Calculated properties

Crystal, Symmetry, System, Method, Surface energy σ [J/m^2]
Zn3ZrSc(010) surface, Cmcm, slab thickness = 12.7 Å, r2SCAN+D3(BJ)-ATM, 1.41